{"compound": "C15 YIr2", "space_group": "Fd-3m", "system": "(110) surface", "method": "GGA-PBEsol", "work function [eV]": 4.3}
{"compound": "Pb2Pa2O7", "space_group": "Cmmm", "method": "r²SCAN", "electronic permittivity by r2SCAN": 5.68}
{"compound": "LaNd63", "space_group": "Fm-3m", "method": "r²SCAN", "volume [Å³/atom]": 36}
{"compound": "Sr14Sn3As12", "space_group": "R3", "method": "r²SCAN", "net moment [μB/atom]": 0.0}
{"compound": "AgAlTe2 (silver aluminum telluride)", "space_group": "No. 122", "method": "the study of doping limits (r2SCAN, against HSE06's band edges)", "n-type doping limit below the conduction-band bottom [eV]": 0.92, "p-type doping limit above the valence-band top [eV]": -0.21, "lower doping limit [eV]": -0.21}
{"compound": "TaNb4Ni4P4", "space_group": "No. 87", "method": "r²SCAN", "remark": "−2.46 eV and −0.52 eV on other faces", "adsorption energy of O by r2SCAN [eV]": -2.43}
{"compound": "La4As3", "space_group": "I-43d", "method": "GGA-PBEsol", "net moment [μB/atom]": 0.0}
{"compound": "ZrNbGe", "space_group": "No. 62", "method": "r²SCAN", "shear modulus [GPa]": 90, "Young's modulus [GPa]": 227}